* TiRu₂NbO₈ in Cmmm: DFT (PBEsol) electronic density of states near the Fermi level (within about 0.4 eV) 0.530 states/eV per atom, spin polarization near the Fermi level -14.12 %